CaSc4NiO8 in R3m | HSE | calculated widest gap near the Fermi level: 4.905 eV | calculated gap between filled and empty levels: 4.905 eV | largest spin moment on one atom: 1.735 μB
CuAu-type CuInS2, Fe at the In position (FeIn), 1 in every 8 substituted | GGA-PBEsol (remark: doubtful: the moment doesn't fit the electron count, so bands are partly filled on this k-mesh) | net spin moment of the cell: 4.157 μB | largest spin moment on one atom: 3.131 μB
Na2PbMnBr6 in R3, neutral missing Br atom (VBr) (site 2 of 2), supercell size: 30 atoms, reference: pure elements | GGA-PBEsol | defect formation energy: 3.0 eV
MgVN2(11-20) surface in R-3m, 8.7 Å thick | SevenNet-0 (machine-learned potential) | surface energy: 1.2 J/m2
TiCo2Al5 in I4/mmm | HSE | calculated band gap: 0.0 eV
LaYCu2 in Fm-3m, Co at the Cu position (CoCu), 1 in every 16 substituted | GGA-PBEsol | density of states within about 0.4 eV of the Fermi level: 0.859 states/eV per atom
polar orthorhombic HfO2 in Pca21, Ca at the Hf position (CaHf), 1 in every 8 substituted | optB88-vdW | net spin moment of the cell: 1.999 μB | largest spin moment on one atom: 0.412 μB
MoN in P3m1, Sn at the Mo position (SnMo), 1 in every 18 substituted | HSE | substitution energy: 3.5 eV
TiMn2Pt in P4/mmm, Mo at the Ti position (MoTi), 1 in every 8 substituted | r²SCAN | density of states within about 0.4 eV of the Fermi level: 0.911 states/eV per atom | spin polarisation near the Fermi level: 2.99 % | net spin moment of the cell: 1.834 μB | largest spin moment on one atom: 3.790 μB
Ta3Mo5(1 0 0) surface in I4mm, 4.5 Å thick | GGA-PBEsol | work function: 4.6 eV
In5S7 in C2/m | HSE | calculated band gap: 0.0 eV
V2WSi5Ge in C2 | r²SCAN | mean distance from Si to its 10 nearest neighbours: 2.601 Å | mean distance from Ge to its 10 nearest neighbours: 2.617 Å
Y3NiIn5(10-10) surface in P-62m, 6.4 Å thick | r²SCAN | mean distance to the nearest neighbour: 2.844 Å | distance between the film's outermost nuclei: 4.984 Å | shortest distance between two atoms: 2.712 Å
Sc2ZrO in P63/mmc, (11-20) surface, 4.7 Å film | HISS (remark: doubtful: it includes the strain energy of another functional's geometry) | surface energy: 1.5 J/m2
CuHgF5 in P-1, neutral Hg antisite on the Cu site (HgCu), supercell of 28 atoms | BLYP (remark: doubtful: the moment doesn't fit the electron count, so bands are partly filled on this k-mesh) | calculated widest gap near the Fermi level: 1.275 eV | calculated gap between filled and empty levels: 0.000 eV
K2ScRuO6 in Fm-3m, neutral Sc antisite on the K site (ScK), supercell size: 40 atoms, reference: pure elements | SevenNet-l3i5 (machine-learned potential) | defect formation energy: -6.0 eV
Na5Cl4Br(0 1 0) surface in C2/m, 8.0 Å thick | HISS | ionization energy: 7.5 eV
Sc3Ge4 in Cmcm, neutral Ge antisite on the Sc site (GeSc) (8-fold site), in the scandium-rich limit, using a cell of 42 atoms | HSE (remark: doubtful: it includes the strain energy of another functional's geometry) | defect formation energy: 5.2 eV
Al4PAs3 in Pm, neutral missing Al atom (VAl) (site 3 of 4), supercell of 32 atoms | r²SCAN | net spin moment of the cell: 3.001 μB | largest spin moment on one atom: 0.284 μB
In5N2AsSb2(0 1 0) surface in Cm, 8.0 Å thick | HSE | calculated smallest direct gap: 0.970 eV
CrMoCN in P3m1, (11-20) surface, 8.3 Å film | GGA-PBEsol | density of states within about 0.2 eV of the Fermi level: 0.515 states/eV per atom
Ga5AlN3As3(10-10) surface in P31m, 16.0 Å thick | HSE (remark: doubtful: it includes the strain energy of another functional's geometry) | surface energy: -0.4 J/m2
Ba2Al3GaO8 in P3 | SOGGA11 | mean electron mass: 0.50 m_e
In3As2Sb in P63mc, neutral missing Sb atom (VSb), supercell size: 36 atoms, reference: pure elements | BEEF-vdW (remark: doubtful: it includes the strain energy of another functional's geometry) | defect formation energy: 1.1 eV